First-principles data

PBEsol on HSE06 geometries run on HfO2 on Ge(001), Ge dangling bond (backed by three Ge) (charge -1; 0.2 Å into the Ge from the interface; nearest its centre are Ge at 0.0 Å, Ge at 2.5 Å and Ge at 2.5 Å) in a stack (remark: atoms' shifts narrowly missed their lab check; one small model of the interface) finished: defect-induced initial-state Ge 2p binding-energy shift averaged over 2 atoms 4.1 Å from the defect center = -0.24 eV, defect-induced O 1s core-level binding-energy shift without final-state effects, for an individual atom 4.1 Å from the defect centre = -0.17 eV
PBEsol on HSE06 geometries run on GeO2 film on the Ge(001) substrate, interstitial H (charge -1; 2.6 Å into the amorphous GeO2 from the interface; nearest its centre are H at 0.0 Å, O at 1.0 Å and O at 2.3 Å) in a stack (remark: atoms' shifts narrowly missed their lab check; one small model of the interface; atoms move off their sites; the H stays a proton, with its electrons on the stack's own atoms) finished: defect-induced Ge 2p core-level binding-energy shift without final-state effects, for an individual atom 3.2 Å from the defect centre = -0.03 eV, defect-induced O 1s core-level binding-energy shift without final-state effects, for an individual atom 3.3 Å from the defect centre = -0.16 eV, defect-induced O 1s core-level binding-energy shift without final-state effects, for an individual atom 3.4 Å from the defect centre = -0.29 eV, initial-state ΔBE(Ge 2p) due to the defect (single atom, 3rd highest ΔBE of 3 site types 3.5 Å from defect center) = -0.16 eV, change in Ge 2p binding energy on introducing the defect (initial-state model, single-atom value, 2nd highest among 3 kinds of site 3.5 Å from the defect centre) = 0.01 eV, defect-induced Ge 2p XPS binding energy shift in the initial-state approximation for the one atom of the highest-valued of 3 types located 3.5 Å from the center of the defect = 0.12 eV